Relaxed structures from a DFT study of a Si dangling bond (backed by two O and one Si) near the interface of SiO2 on Si(001) (model 2)

They can include metastable forms and reference structures, such as a clean host or a free molecule. Learned potentials proposed many of the starting structures, and made any amorphous part.

A reaction's end (H6O84Si167, charge -1, net moment 1 μB), relaxed in r2SCAN:
257
Lattice="12.1738 0 0 0 12.1738 0 0.0833 -0.0539 29.9199" pbc="T T T"
H 12.118 8.191 0.063
Si 9.064 6.937 0.191
Si 7.016 10.731 0.578
Si 4.115 5.231 0.656
O 7.845 7.911 0.662
Si 0.906 0.401 0.873
O 8.615 5.551 0.899
O 3.88 6.786 1.038
H 3.519 1.216 1.108
Si 10.067 2.987 1.092
Si 11.158 7.74 1.086
O 2.033 11.412 1.133
Si 4.904 1.745 1.215
Si 0.03 4.072 1.23
Si 10.889 11.623 1.282
Si 7.317 8.813 1.95
O 2.993 9.085 1.861
Si 6.138 0.046 2.225
Si 8.739 4.576 2.215
Si 1.133 2.322 2.331
Si 4.737 3.744 2.363
Si 3.546 7.635 2.396
Si 2.511 10.545 2.439
Si 9.915 1.139 2.494
Si 12.056 6.052 2.456
Si 10.984 9.629 2.471
Si 6.746 4.253 3.521
Si 5.588 7.976 3.502
Si 7.926 0.645 3.642
Si 9.029 9.159 3.627
Si 4.347 11.475 3.611
Si 2.969 2.988 3.687
Si 1.804 6.657 3.688
Si 10.274 5.44 3.811
Si 0.639 10.198 3.817
Si 11.64 1.796 3.892
Si 6.139 6.102 4.887
Si 3.687 1.141 4.974
Si 7.314 2.463 4.988
Si 2.403 4.824 5.044
Si 9.644 7.324 5.044
Si 4.946 9.693 5.009
Si 8.495 10.97 5.015
Si 0.056 12.08 5.123
Si 10.973 3.644 5.16
Si 1.233 8.408 5.156
Si 5.499 1.801 6.346
Si 4.307 5.453 6.299
Si 1.904 0.533 6.408
Si 9.118 3.012 6.424
Si 7.864 6.675 6.401
Si 11.514 7.862 6.421
Si 3.114 9.065 6.394
Si 6.713 10.332 6.401
Si 10.345 11.51 6.396
Si 0.63 4.249 6.476
Si 9.752 1.165 7.75
Si 4.897 3.63 7.706
Si 3.704 7.243 7.733
Si 6.112 12.158 7.736
Si 1.264 2.37 7.751
Si 8.513 4.848 7.762
Si 12.162 6.067 7.804
Si 7.293 8.504 7.764
Si 10.953 9.7 7.772
Si 2.498 10.891 7.763
Si 7.942 0.551 9.106
Si 11.604 1.744 9.099
Si 3.084 2.998 9.096
Si 6.703 4.217 9.119
Si 10.341 5.436 9.139
Si 1.859 6.685 9.1
Si 5.483 7.886 9.13
Si 9.127 9.091 9.117
Si 0.64 10.301 9.103
Si 4.309 11.531 9.112
Si 10.972 3.569 10.437
Si 2.462 4.835 10.425
Si 3.685 1.163 10.475
Si 7.315 2.359 10.458
Si 6.123 6.066 10.469
Si 9.757 7.289 10.476
Si 1.263 8.502 10.485
Si 4.895 9.724 10.494
Si 8.551 10.915 10.487
Si 0.035 12.101 10.498
Si 5.507 1.739 11.844
Si 9.156 2.936 11.793
Si 0.631 4.208 11.761
Si 4.285 5.437 11.786
Si 7.94 6.704 11.835
Si 11.589 7.91 11.823
Si 6.729 10.326 11.841
Si 1.88 0.517 11.858
Si 3.07 9.145 11.865
Si 10.391 11.462 11.866
Si 1.276 2.396 13.114
Si 4.918 3.606 13.133
Si 8.545 4.801 13.072
Si 12.157 6.033 13.088
Si 3.721 7.278 13.122
Si 9.745 1.113 13.188
Si 7.392 8.561 13.218
Si 10.997 9.662 13.304
Si 2.457 10.909 13.347
Si 6.067 12.092 13.257
Si 11.633 1.759 14.437
Si 10.323 5.422 14.437
Si 1.821 6.687 14.352
Si 3.108 2.985 14.473
Si 6.754 4.233 14.459
Si 5.558 7.909 14.494
Si 7.909 0.517 14.577
Si 9.152 9.121 14.742
Si 4.3 11.464 14.745
Si 0.616 10.304 14.751
Si 11 3.583 15.735
Si 2.567 4.921 15.659
Si 7.413 2.45 15.817
Si 6.414 6.134 15.773
Si 9.428 7.061 15.891
Si 12.193 0.116 16.015
Si 3.711 1.254 15.958
Si 1.176 8.295 15.952
Si 4.932 9.531 16.08
Si 8.576 11.003 16.103
O 7.98 6.332 16.386
Si 0.642 4.419 16.935
Si 7.147 9.296 16.941
Si 4.285 5.942 16.962
Si 9.361 2.632 17.142
Si 10.135 0.324 17.226
Si 5.613 1.954 17.2
Si 11.51 7.23 17.16
Si 3.266 8.145 17.2
Si 1.847 0.874 17.35
O 12.169 5.791 17.586
O 6.169 0.676 18.059
O 5.329 3.195 18.237
H 2.211 11.918 18.252
Si 1.485 2.953 18.524
O 9.097 3.424 18.59
O 11.366 7.93 18.619
Si 4.293 4.371 18.698
H 5.44 10.507 18.704
O 2.957 8.369 18.801
O 10.1 10.158 19.048
O 2.886 3.623 19.054
Si 5.807 11.811 19.234
Si 7.342 8.493 19.276
Si 10.538 11.678 19.364
O 6.364 7.171 19.527
O 8.884 7.938 19.615
Si 10.329 8.666 19.592
O 0.5 2.817 19.817
O 12.081 11.769 19.915
O 4.513 0.191 20.029
O 4.819 5.066 20.068
Si 8.858 3.241 20.18
O 7.063 11.671 20.246
O 7.903 1.962 20.435
Si 3.025 8.488 20.403
O 9.64 0.01 20.626
Si 5.403 6.468 20.632
O 3.357 10.032 20.723
O 10.277 2.982 20.903
O 8.16 4.504 20.925
Si 8.129 0.457 20.986
O 4.176 7.488 20.994
O 11.093 8.804 21.009
O 2.22 0.27 21.056
O 1.581 8.151 21.059
Si 3.584 11.581 21.085
Si 11.843 2.791 21.193
Si 0.644 0.029 21.297
O 11.845 6.488 21.772
Si 0.129 8.037 21.759
O 12.131 1.362 21.896
O 6.27 6.022 21.944
O 0.118 3.937 22.221
Si 7.285 4.795 22.268
H 7.95 0.382 22.441
O 0.609 11.026 22.38
O 4.37 11.543 22.492
O 6.53 3.416 22.705
Si 12.016 5.361 22.902
O 0.154 8.669 23.267
O 8.202 5.19 23.556
Si 12.202 10.241 23.645
O 4.967 1.566 23.753
O 1.13 5.798 23.753
O 10.673 10.738 23.841
Si 4.54 0.027 23.941
O 10.764 5.36 23.912
Si 6.101 2.657 24.069
Si 9.412 4.811 24.567
O 9.58 3.202 24.739
O 3.103 12.059 24.665
O 7.342 1.905 24.806
O 8.166 10.666 24.819
O 5.666 11.453 24.812
O 5.562 6.372 24.954
O 6.278 8.904 24.979
O 0.925 10.565 24.966
O 5.469 3.756 25.062
O 3.202 5.204 25.053
Si 9.69 11.11 25.067
O 9.651 0.556 25.242
Si 1.617 5.392 25.218
Si 8.838 1.947 25.438
Si 6.703 10.397 25.428
Si 4.721 5.102 25.5
O 0.94 3.958 25.616
Si 2.343 11.017 25.621
Si 6.008 7.61 25.891
O 3.272 9.726 25.932
O 9.191 5.496 26.026
O 1.244 6.604 26.233
O 10.265 10.192 26.268
O 2.889 2.435 26.573
O 7.345 7.243 26.722
O 0.431 1.537 26.839
Si 1.354 2.895 26.777
O 4.818 7.904 26.946
O 8.762 2.236 27.025
O 4.735 5.15 27.117
O 6.694 10.472 27.063
O 2.11 11.708 27.059
H 3.603 2.662 27.178
Si 8.268 6.028 27.248
Si 3.703 8.997 27.323
O 11.994 8.508 27.519
Si 1.063 7.426 27.62
Si 11.087 9.871 27.61
O 7.312 4.799 27.732
Si 0.84 0.237 27.752
O 11.933 11.223 27.919
O 2.398 8.289 27.963
O 5.437 2.896 28.061
O 1.125 3.694 28.146
Si 5.782 4.489 28.14
O 5.521 0.269 28.276
O 4.406 10.039 28.36
Si 5.83 10.839 28.413
O 9.248 0.136 28.503
Si 8.869 1.713 28.537
O 9.142 6.59 28.497
O 0.896 6.271 28.764
O 9.96 9.763 28.794
Si 5.862 1.662 29.041
O 1.184 0.795 29.231
O 7.453 1.834 29.303
Si 1.306 4.775 29.312
O 9.889 2.622 29.398
O 5.504 5.097 29.603
Si 9.363 11.087 29.607
O 2.887 4.714 29.735
